DFT results

| compound | symmetry | functional | result |
|---|---|---|---|
| Sr2CaPt4Sn3 | P-4m2 | DFT-r2SCAN | Drude plasma frequency 3.79 eV; root-mean-square Fermi velocity 5.03 ×10⁵ m/s; ρ_0λ product 18.1 ×10⁻¹⁶ Ω m²; smallest principal plasma frequency 2.90 eV; highest plasma frequency ω_p in any direction 4.17 eV; ρλ along the most favorable axis 14.8 ×10⁻¹⁶ Ω m² |
| ordered W0.5Mo0.5Cr | P4/mmm | DFT-r2SCAN | Mo–Cr nearest-neighbor distance 2.60 Å; W–Cr nearest-neighbor distance 2.61 Å |
| Dy2Fe2Si2C | C2/m | DFT-r2SCAN | elastic modulus c11 220 GPa; elastic modulus c12 45.1 GPa; elastic modulus c13 37.3 GPa; elastic modulus c22 242 GPa; elastic modulus c23 88.5 GPa; elastic modulus c33 196 GPa |
| Al4 Cu1 Rh2 | P4/mmm | DFT-r2SCAN | colour parameter L* 79; a* 15; CIELAB b* 26; CIELAB chroma 30 |
| YNb2O6 | C2/m | DFT-r2SCAN | Nb–O nearest-neighbor distance 1.87 Å; Y–O nearest-neighbor distance 2.27 Å |
| In5Bi2 | C2/m | r2SCAN+rVV10 | smallest indium–indium separation d_min 2.99 Å; In–Bi nearest-neighbor distance 3.13 Å |
| Mg3RhIn3 | C2/m | DFT-r2SCAN | rhodium 4d density of states at the Fermi energy per eV per rhodium atom 0.39; indium 5s density of states at the Fermi energy per eV per indium atom 0.070; indium 5p density of states at the Fermi energy per eV per indium atom 0.38 |
| YMg7 | P-6m2 | DFT-r2SCAN | abs. cross section per particle volume (small sphere in water, 400–700 nm) 17 μm²/μm³; abs. cross section per particle volume (small sphere in water, 700–1350 nm) 2.5 μm²/μm³ |
| Ga1 Ni4 Sc2 Si3 | P-4m2 | DFT-r2SCAN | interband ε_2 at 3 eV 13; interband ε_2 at 5 eV 7.6 |
| YSc2N3 | Immm | DFT-r2SCAN | shear elastic modulus 147 GPa; modulus of elasticity 352 GPa; Poisson's ratio ν 0.20; calculated density 4.89 g/cc; K 194 GPa; universal anisotropy 0.02 |
| YCuZn11 | C2/m | DFT-r2SCAN | average atomic basin volume of yttrium from Bader analysis 15.9 Å3; average atomic basin volume of copper from Bader analysis 13.7 Å3; average atomic basin volume of zinc from Bader analysis 14.9 Å3 |
| B2 Mo1 Ta2 | P4/mbm | DFT-r2SCAN | unscreened intraband plasma energy 3.35 eV; minimum unscreened ħω_p over polarizations 3.06 eV; lowest plasmon energy ħω_pl 23.68 eV; solar absorptivity of the opaque material 43 %; visible light transmittance of a 10 nm film 21 %; energy width ΔE of the hyperbolic window 0.00 eV |
| Au4 Ti1 | Immm | DFT-r2SCAN | calculated band gap 0.00 eV |
| Co2 Rh3 | C2/m | DFT-r2SCAN | colour parameter L* 88; a* 0.00; CIELAB b* 4; CIELAB chroma 4 |
| HgIn2ThBr6 | P1 | r2SCAN+rVV10 | formation enthalpy -1.24 eV/atom |
| Ca2 Co3 O8 | P63mc | DFT-HSE06 | maximum magnitude of the atomic-sphere moment μ(Co) 0.86 Bohr magnetons; maximum magnitude of the atomic-sphere moment μ(O) 0.17 Bohr magnetons |
| B2 Ba1 Hf1 O6 | R-3 | DFT-r2SCAN | formation enthalpy -3.21 eV/atom |
| ZnV2S4 | Ima2 | DFT-HSE06 | calculated band gap 1.40 eV |
| Ag2 Pd9 Sb1 | P4/mmm | DFT-r2SCAN | Drude plasma frequency 3.12 eV; root-mean-square Fermi velocity 3.04 ×10⁵ m/s; ρ_0λ product 19.1 ×10⁻¹⁶ Ω m²; smallest principal plasma frequency 2.98 eV; highest plasma frequency ω_p in any direction 3.19 eV; ρλ along the most favorable axis 18.3 ×10⁻¹⁶ Ω m² |
| Ca1 K1 S4 Ta1 | P21/m | r2SCAN+rVV10 | formation enthalpy -1.62 eV/atom |
| Ni1 Pt14 Ta1 | P4/mmm | DFT-r2SCAN | N(E_F) including spin-orbit coupling 1.06 per eV per atom; atomization energy per atom with SOC 5.49 eV/atom |
| FeCo2Ni | Cmme | DFT-r2SCAN | unscreened intraband plasma energy 6.66 eV; minimum unscreened ħω_p over polarizations 6.59 eV; lowest plasmon energy ħω_pl 11.97 eV; −Re(ε)/Im(ε) at a wavelength of 633 nm 0.34; solar absorptivity of the opaque material 32 %; visible light transmittance of a 10 nm film 20 % |
| Ca2 La1 Pd1 Sr1 | P4/mmm | DFT-r2SCAN | average atomic basin volume of strontium from Bader analysis 37.3 Å3; average atomic basin volume of calcium from Bader analysis 21.4 Å3; average atomic basin volume of lanthanum from Bader analysis 54.6 Å3; average atomic basin volume of palladium from Bader analysis 59.5 Å3 |
| ordered Ba0.5Sr0.5 | P-6m2 | DFT-r2SCAN | μ_0M 0.004 T |